When La2NP [P4/nmm] is calculated with HSE06, the theoretical Eg is 0.41 eV.
We ran AM05 on Ta2MoOs [Fm-3m] ((111) plane strained biaxially by +4.5%, remaining dimensions unchanged) and found that its theoretical Eg is 0.00 eV.
When Ba2Ni3PdP8 [P-4m2] is calculated with GGA-PBEsol, the theoretical Eg is 0.00 eV.
We ran LDA on RhFe7 [Fm-3m] (on the lattice of RhNi7) and found that its density of states N(E) averaged over approximately EF ± 0.2 eV is 1.747 states/eV per atom and its largest local spin magnetic moment μ_spin is 0.001 Bohr magnetons.
When Mn2CuGa [P4/mmm] is calculated with GGA-PBEsol, the E_form is 0.01 eV/atom.
We ran SevenNet-0 (machine-learned potential) on Mg5MnPt6 [Immm] (remark: not the ground state) and found that its lowest q = 0 optical phonon frequency ν_opt (minus sign if imaginary) is 67.52 cm-1.
When Cr2TaNb2N5 [P1] is calculated with GGA-PBEsol, the atomic volume is 9.7 Å^3/atom.
When PbLaBiZrO6 [R3] is calculated with SevenNet-0 (machine-learned potential), the E_form is -2.38 eV/atom.
When AlMo5 [Cmmm] ((010) in-plane biaxial strain of -1.5%) is calculated with r²SCAN, the density of states N(E) averaged over approximately EF ± 0.2 eV is 0.731 states/eV per atom, the E(ε) − E(0) is 6.944 meV/atom and the avg. in-plane stress (+ = tension) is -4.879 GPa.
When Al5P4Sb [R3m] ([0001] axis strained uniaxially by +0.75%) is calculated with HSE06, the theoretical Eg is 0.54 eV.
When YSc2InC [P4/mmm] is calculated with r²SCAN, the density of states N(E) averaged over approximately EF ± 0.2 eV is 0.133 states/eV per atom.
We ran GGA-PBEsol on MnPd2PtNi4 [P4/mmm] and found that its elastic modulus C13 is 165.7 GPa, its elastic modulus C33 is 256.2 GPa, its elastic modulus C44 is 122.8 GPa, its largest local spin magnetic moment μ_spin is 3.494 Bohr magnetons, its Poisson's ratio (Voigt–Reuss–Hill average) is 0.310 and its isotropic aggregate VP is 5.228 km s⁻¹.
When Cu8Ge [I4/mmm] is calculated with GGA-PBEsol, the atomic volume is 11.8 Å^3/atom.
We ran WC on Ir3CuN [Pm-3m] and found that its density of states N(E) averaged over approximately EF ± 0.2 eV is 0.684 states/eV per atom.
When C5H13N3O3 [P-1] ((001) in-plane biaxial strain of -2%) is calculated with r²SCAN+D3(BJ), the E(ε) − E(0) is 1.075 meV/atom and the avg. in-plane stress (+ = tension) is -0.939 GPa.
When Fe4PtAl5 [P4/mmm] is calculated with PBEsol+DMFT, the theoretical Eg is 0.00 eV.
When Cs2CaSnO4 [P-1] (P-1-ordered) is calculated with r²SCAN (remark: doubtful), the harmonic mean of the directional hole effective masses is 2.363 m_0.
We ran HSE06 on LiAgIn2Se4 [I-4] (+1% biaxial strain in the (100) plane) and found that its average electron effective mass is 0.17 m_0.
We ran HSE06 on Cs2LiMnH6 [P-3m1] and found that its largest local spin magnetic moment μ_spin is 1.756 Bohr magnetons.
When Ca2I3Br [P-3m1] is calculated with GGA-PBEsol, the E_form is -1.65 eV/atom.
We ran GGA-PBEsol on SnHg2F6 [P-62m] and found that its atomic volume is 16.1 Å^3/atom.
We ran GGA-PBEsol on TiIrCoCu [Pmmm] and found that its mass density is 12.03 g/cc, its mean nearest-neighbour (NN) spacing is 2.580 Å, its cell parameter a is 3.545 Å, its lattice constant b is 3.750 Å, its c lattice constant is 3.766 Å and its mean distance between the iridium site and the 12 closest atoms is 2.608 Å.
When MnFe [P6mm] is calculated with PBEsol+DMFT, the long-time d-shell moment in the paramagnet (maximum over sites) is 3.431 Bohr magnetons and the largest instantaneous d-shell moment m_inst is 3.623 Bohr magnetons.
When Sc2In3AlN6 [P3m1] is calculated with PET-MAD-S 1.6 (machine-learned potential), the E_form is -0.89 eV/atom.
When Sr3SnTe4 [Pmm2] ([001] axis strained uniaxially by +1%) is calculated with r²SCAN, the atomic volume is 37.1 Å^3/atom.
We ran r²SCAN on FePd3Ni4 [Immm] and found that its atomic volume is 12.5 Å^3/atom.
We ran MACE-MPA-0 (machine-learned potential) on NbCo2NiSi5 [P3m1] and found that its elastic modulus C44 is 58.09 GPa, its Poisson's ratio (Voigt–Reuss–Hill average) is 0.342, its isotropic aggregate VP is 6.869 km s⁻¹, its transverse sound velocity vt of the polycrystalline aggregate is 3.362 km s⁻¹ and its Debye temperature from elastic constants is 467.6 K.
When ZrIrSi [Pnma] is calculated with HSE06, the density of states N(E) averaged over approximately EF ± 0.4 eV is 0.424 states/eV per atom.
We ran r²SCAN on CrGa [P4/nmm] and found that its density of states N(E) averaged over approximately EF ± 0.2 eV is 0.454 states/eV per atom, its Fermi velocity averaged over the Fermi surface is 3.932 10⁵ m/s, its Hill shear modulus is 88.38 GPa, its Young's modulus (Voigt–Reuss–Hill average) is 226.1 GPa, its elastic modulus C11 is 285.2 GPa and its elastic modulus C12 is 115.1 GPa.
We ran WC on Mg2TiAl [P4/mmm] and found that its atomic volume is 18.1 Å^3/atom.
We ran SevenNet-0 (machine-learned potential) on CaCoNi2Ga4 [R-3m] and found that its atomic volume is 15.6 Å^3/atom.
When GdPd2Ga3 [P6/mmm] is calculated with SevenNet-l3i5 (machine-learned potential), the compression modulus is 114 GPa.